Calculated properties

Formula  Space group  Case  Method  Remark  Result
Ga<sub>8</sub>N<sub>3</sub>P<sub>3</sub>Sb<sub>2</sub>  Cm  -  DFT (PBEsol)  -  average DOS within approximately ±0.4 eV of the Fermi level 0.125 states/eV per atom
Co3Ni4  I4/mmm  Ag substituting for Ni (site 2 of 2), 12.5% Ag  r2SCAN meta-GGA  -  average DOS within approximately ±0.4 eV of the Fermi level 0.935 states/eV per atom; spin polarisation near the Fermi level -71.30 %; total magnetic moment per cell 15.99 μB; highest spin moment of any atom 2.009 μB
SSe<sub>3</sub>TaW  P-3m1  neutral W<sub>Ta</sub>, 36-atom supercell  r2SCAN meta-GGA  -  average DOS within approximately ±0.4 eV of the Fermi level 0.309 states/eV per atom
Pt2BiSb  P-6m2  -  AM05  -  average DOS within approximately ±0.4 eV of the Fermi level 0.501 states/eV per atom
Ba<sub>2</sub>Ge<sub>3</sub>InZn<sub>4</sub>  P-4m2  Cd<sub>In</sub>, 1/4 substitution  HSE03  -  average DOS within approximately ±0.4 eV of the Fermi level 0.258 states/eV per atom
MoN<sub>7</sub>Ti<sub>4</sub>Zr<sub>2</sub>  P-1  neutral Va<sub>Ti</sub> (site 2 of 2), 42-atom supercell  r2SCAN+D3(BJ)  -  average DOS within approximately ±0.4 eV of the Fermi level 0.382 states/eV per atom
Au<sub>2</sub>Ga<sub>2</sub>Sb  P6<sub>3</sub>/mmc  neutral Va<sub>Sb</sub>, 30-atom supercell  r2SCAN+SOC  -  average DOS within approximately ±0.4 eV of the Fermi level 0.338 states/eV per atom
Co<sub>2</sub>MnTa  Fm-3m  Mo<sub>Mn</sub>, 1/8 substitution  r2SCAN meta-GGA  -  average DOS within approximately ±0.4 eV of the Fermi level 0.438 states/eV per atom; spin polarisation near the Fermi level 69.94 %; total magnetic moment per cell 46.64 μB; highest spin moment of any atom 3.700 μB
Al<sub>3</sub>Fe<sub>2</sub>Si  Fd-3m  -  optB86b-vdW  -  average DOS within approximately ±0.4 eV of the Fermi level 0.585 states/eV per atom
Nb<sub>2</sub>NiPt  P4/mmm  neutral Pt<sub>Nb</sub>, 32-atom supercell  r2SCAN+rVV10  -  average DOS within approximately ±0.4 eV of the Fermi level 0.701 states/eV per atom
TiMo2TaSi4  Pmm2  -  rev-vdW-DF2  -  average DOS within approximately ±0.4 eV of the Fermi level 0.504 states/eV per atom
Hf<sub>3</sub>Si<sub>2</sub>  P4/mbm  Zn<sub>Si</sub>, 1/12 substitution  r2SCAN meta-GGA  -  average DOS within approximately ±0.4 eV of the Fermi level 0.643 states/eV per atom
MoPt6Pd  P4/mmm  Cu substituting for Pt (next to 4 Pd and 8 Pt), 1 in 24  HSE06 hybrid DFT  -  average DOS within approximately ±0.4 eV of the Fermi level 0.698 states/eV per atom
Ag<sub>4</sub>BaMg<sub>6</sub>  P-6m2  -  HSE06 hybrid DFT  -  average DOS within approximately ±0.4 eV of the Fermi level 0.481 states/eV per atom
AuSiSr  P6<sub>3</sub>/mmc  neutral Si<sub>Au</sub>, 24-atom supercell  DFT (PBEsol)  doubtful  average DOS within approximately ±0.4 eV of the Fermi level 0.443 states/eV per atom
S<sub>3</sub>Se<sub>5</sub>TaW<sub>3</sub>  P1  vanadium substituting for W (next to 1 S and 5 Se), 1/6 substitution  r2SCAN+D3(BJ)  -  average DOS within approximately ±0.4 eV of the Fermi level 0.401 states/eV per atom
AuInScZn  F-43m  Cu<sub>Zn</sub>, 1/8 substitution  r2SCAN meta-GGA  -  average DOS within approximately ±0.4 eV of the Fermi level 0.296 states/eV per atom
Mn5Si3-type Zr5Si3  P63/mcm  Ru substituting for Zr (8-fold site), 5% Ru  DFT (PBEsol)  -  average DOS within approximately ±0.4 eV of the Fermi level 0.591 states/eV per atom
Fe<sub>3</sub>Hf<sub>2</sub>Mo  R-3m  -  r2SCAN meta-GGA  not the ground state  average DOS within approximately ±0.4 eV of the Fermi level 0.678 states/eV per atom; spin polarisation near the Fermi level 19.88 %; highest spin moment of any atom 2.411 μB
Te<sub>4</sub>Zr<sub>5</sub>  I4/m  Pd<sub>Zr</sub> (12-fold site), 1/15 substitution  r2SCAN meta-GGA  -  average DOS within approximately ±0.4 eV of the Fermi level 0.590 states/eV per atom
Ba4PdRh7Cd4  Cm  -  DFT (PBEsol)  -  average DOS within approximately ±0.4 eV of the Fermi level 0.858 states/eV per atom; max. Γ phonon freq. (computed cell) 227.8 cm⁻¹; E<sub>mix</sub> (ref. BaPd<sub>2</sub>Cd and BaRh<sub>2</sub>Cd, both Pmmn) 8.608 meV per atom
HfInSe<sub>2</sub>  R3m  neutral Va<sub>Hf</sub>, 28-atom supercell  AM05  -  average DOS within approximately ±0.4 eV of the Fermi level 0.276 states/eV per atom
Co2CuAl3  P4/mmm  Mn substituting for Cu, 1 in 4  SCAN+rVV10  -  average DOS within approximately ±0.4 eV of the Fermi level 0.408 states/eV per atom
HfScZr<sub>6</sub>  Amm2  -  SCAN+rVV10  -  average DOS within approximately ±0.4 eV of the Fermi level 0.898 states/eV per atom